With r²SCAN+rVV10, we obtain for amorphous Si61Al39 oxynitride with 17% N (remark: a learned potential made the glass) a mean Born charge of Al of 2.72 e, a mean Born charge of N of -2.05 e, a mean Born charge of O of -1.76 e and a mean Born charge of Si of 3.17 e.

With HSE06, we obtain for a Fe substitutional on Si in SiO2 glass (arithmetic mean over sites) (remark: this method failed its lab check; a learned potential made the glass; HSE06 spreads holes too much in silica) a trap level Et − Ev (+1/0) of 0.52 eV, a trap depth Ec − Et (+1/0) of 6.97 eV, a trap level Et − Ev (0/-1) of 2.42 eV, a trap depth Ec − Et (0/-1) of 5.07 eV, a trap level Et − Ev (-1/-2) of 6.96 eV and a trap depth Ec − Et (-1/-2) of 0.53 eV.

With r²SCAN+rVV10, we obtain for SiN0.538 glass (2.403 g/cc) (remark: a learned potential made the glass; this method failed its lab check; its conductivities tend to be low) a kAF (T = 300 K) of 0.851 W m⁻¹ K⁻¹ and a coefficient of thermal diffusivity at 300 K of 0.489 mm²/s.

With HSE06, we obtain for electrons trapped by the film itself in La2O3 glass (remark: this method missed its lab check; a learned potential made the glass; only 2 of 6 sites gave a value) a 1σ site-to-site variation in the vertical trap level above EV, charge state change -1 to -2 of 0.07 eV.

Calculations on germanium-silicon-selenium glass (12 at.% Ge, 15 at.% Si and 73 at.% Se) with r²SCAN+rVV10 (remark: a learned potential made the glass) yield a vibrational specific heat (harmonic, T = 100 K) of 0.220 kJ/(kg K), a vibrational specific heat (harmonic, T = 150 K) of 0.269 kJ/(kg K), a vibrational specific heat (harmonic, T = 200 K) of 0.297 kJ/(kg K), a vibrational specific heat (harmonic, T = 250 K) of 0.314 kJ/(kg K), a vibrational specific heat (harmonic, T = 300 K) of 0.324 kJ/(kg K) and a vibrational specific heat (harmonic, T = 400 K) of 0.336 kJ/(kg K).

Calculations on In-Si-O glass (cation ratio In:Si = 75:25) with r²SCAN+rVV10 (remark: a learned potential made the glass) yield a density of 5.796 g/cm³, a Young's modulus of 103.613 GPa, a mean cation coordination number of 5.277, a mean nearest-neighbour bond distance of 2.059 angstrom and an E_form of -2.115 eV/atom.

Calculations on amorphous Si19Ge10Se54Te17 with r²SCAN+rVV10 (remark: a learned potential made the glass) yield a density of 3.913 g/cm³, a Young's modulus of 13.017 GPa, an average atomic coordination of 2.577, a mean nearest-neighbour bond distance of 2.383 angstrom and an E_form of -0.257 eV/atom.

With r²SCAN with HSE06's shift, we obtain for Zn-Sn-Ga-In-O glass (cation ratio Zn:Sn:Ga:In = 46:29:20:5) (remark: a learned potential made the glass) a n at 633 nm of 2.041.

Calculations on amorphous Ta58Si19Ti16Hf7 oxide with r²SCAN+rVV10 (remark: a learned potential made the glass) yield a 300 K min. thermal conductivity (Cahill-Pohl) of 0.83 W m⁻¹ K⁻¹, a κ_min (Cahill-Pohl, high-T limit) of 0.90 W m⁻¹ K⁻¹, a longitudinal sound velocity vl of 4.31 km/s and a transverse elastic wave velocity of 2.46 km/s.

Calculations on a native N interstitial in Hf2Si2N2O5 glass (average over sites, Fermi level at the valence band maximum, referenced to the N2 molecule) with r2SCAN (remark: the same calculation in HSE06 failed its lab check in oxides; a learned potential made the glass) yield a formation energy for q = +1 of 1.00 eV, a formation energy for q = 0 of 2.22 eV, a formation energy for q = -1 of 3.75 eV, a formation energy for q = -2 of 5.69 eV and a formation energy for q = -3 of 6.99 eV.

With r²SCAN+rVV10, we obtain for Si0.832N0.168:H glass (5 at.% H, 2.418 g/cc) (remark: a learned potential made the glass) a pressure in the simulation cell of 0.3 GPa.

With r²SCAN+rVV10, we obtain for Hf-Mg-La-O glass (cation ratio Hf:Mg:La = 55:40:5) (remark: a learned potential made the glass; this method failed its lab check; its conductivities tend to be low) a kAF (T = 300 K) of 0.838 W m⁻¹ K⁻¹ and a coefficient of thermal diffusivity at 300 K of 0.329 mm²/s.